Calculated properties

When ordered CdSnAs1.5Sb0.5 in P1 is calculated with r2SCAN, the computed band gap is 0.00 eV. We ran MACE-MPA-0 (machine-learned potential) on Eu substituting for Ba in BaLaTe2 in R3m (1 in 7) and found that its substitution energy is 0.34 eV. When a (100)-oriented surface of ordered In0.8Ga0.2As in I-4 (9.5 Å film) is calculated with PBEsol, the ionization energy is 4.70 eV. When a (010)-oriented surface of GaCuV2 in P21/m (9.4 Å film) is calculated with vdW-DF2, the computed band gap is 0.00 eV.